[r2SCAN+rVV10] GaMe3 adsorbed on fluorinated β-Ga2O3(010), with 2.9 terminal F and 8.7 bridging F per nm², 0.73 intact molecules per nm² (remark: partly dissociated, with a bond stretched by over 18%; the surface is metastable, as it has a lower form; at best metastable, as a reacted form is lower in r2SCAN+rVV10): min. d(C–Ga), adsorbate C to surface Ga = 2.05 Å, min. d(Ga–F), adsorbate Ga to surface F = 2.03 Å, largest Δr(Ga–C) upon adsorption = 0.408 Å